Calculated properties

Formula  Space group  System  Method  Remark  Result
Al$_2$GaPAs$_2$  Imm2, orthorhombic  sheared by +2.25% between the [100] and [001] axes  LDA  doubtful: the differences between the cells may be largely numerical noise or rounding  effective mass of electrons 0.32 m_e
Cu2HfSSe2  C2/m  -1.2% uniaxial strain along [010]  MACE-MPA-0 (machine-learned potential)  -  atomic volume 20.7 Å3/atom
rutile-type tungsten dioxide  -  -  optB88-vdW  -  DOS within ~0.2 eV of E$_F$ 0.320 states/eV per atom
V$_2$WMn$_2$  R$\bar{3}$m, rhombohedral  -  r²SCAN  -  computed E$_{gap}$ 0.00 eV